Calculated properties

compound; method; max. Γ phonon freq. (computed cell) [1/cm]
NaCl-type gallium phosphide; MACE-MPA-0 (machine-learned potential); 240.7